Simulation summary

* tetragonal CuAu2VTe4 (P-42m): r²SCAN+rVV10 atomic volume 27.8 Å³/atom
* tetragonal LaRh2B2C (I4/mmm): the RPA on the bulk modulus (on r²SCAN's orbitals) bulk modulus in the random-phase approximation 198 GPa
* cubic AlSb (F-43m): diffusion Monte Carlo on cohesion (with LDA's fixed nodes, against r²SCAN) diffusion Monte Carlo correction to the cohesive energy 0.02 eV/atom
* trigonal Sc3ZnGa2 (P-3m1), (10-12) facet: r²SCAN specific surface energy 1.64 J/m^2
* Ti2Si (I4/mcm), (001) surface: r²SCAN specific surface energy 2.41 J/m^2
* tetragonal Sc2Co5AlB2 (P4/mbm): r²SCAN+DMFT at 600 K with a fixed double counting, paramagnetic DMFT gap in the paramagnetic phase 0.0 eV, m*/m_band (DMFT) 1.26, Sommerfeld constant per formula unit calculated within DMFT 12.9 mJ/(mol K²), instantaneous local moment from dynamical mean-field theory 1.365 Bohr magnetons, DMFT persistent local moment 0.12 Bohr magnetons
* Fe3Sn7 (Im-3m): r²SCAN atomic volume 21.0 Å³/atom
* BaBS3 (P1), (112) surface: r²SCAN specific surface energy 0.25 J/m^2
* orthorhombic ZnAlON (Pmc21): DD-r²SCANH with spin-orbit coupling DD-r²SCANH E_g(min. direct) − E_g(fundamental) 0.44 eV
* Bi3O5 (C2/m), (111) surface: r²SCAN+rVV10 (remark: perhaps lowered by a distortion) specific surface energy 0.56 J/m^2
* CdSnSb2 (I-42d), (102) surface: r²SCAN specific surface energy 0.47 J/m^2
* orthorhombic MgB4 (Pnma): HSE calculated smallest direct gap 1.10 eV
* trigonal NiAsO3 (P-31m), (0001) facet: r²SCAN+U workfunction 5.89 eV
* monoclinic InVO4 (C2/m): r²SCAN r2SCAN-calculated ε_inf 3.85
* TaMn2 Laves phase: r²SCAN calculated density 11.30 g cm⁻³, formation energy with respect to competing phases -8 meV/atom, E_coh per atom 4.90 eV/atom, DOS at E_F 0.78 per eV per atom
* tetragonal Li2Cu2ZrSe4 (I-42m): r²SCAN B_0 32 GPa
* LuTi2N (Cmmm): r²SCAN G-modulus 76 GPa, Young's modulus 188 GPa
* Cs3NaPb4 (Cmcm): r²SCAN calculated density 5.74 g cm⁻³, formation energy with respect to competing phases -17 meV/atom, E_coh per atom 2.20 eV/atom
* orthorhombic perovskite CdHfO3: r²SCAN formation energy from the elements -2.77 eV/atom
* ZrMnSi (Pnma): r²SCAN B_0 127 GPa
* Li9Mn10O20 (P1): r²SCAN+U B_0 110 GPa
* TiV3 (P4/nmm): revTPSS atomic volume 14.0 Å³/atom
* rhombohedral Sc3AlO6 (R-3), (21-34) facet: r²SCAN specific surface energy 1.51 J/m^2
* tetragonal Zn2GeS4 (I-42m): TASK calculated E_g 3.52 eV